Computed values

Compound & Space group & Method & Remark & Highest phonon wavenumber at q = 0 (without LO–TO splitting) [cm⁻¹] \\
\hline
TiAlV$_2$C$_4$ & C2/m, #12 & PBEsol & without LO-TO splitting & 756 \\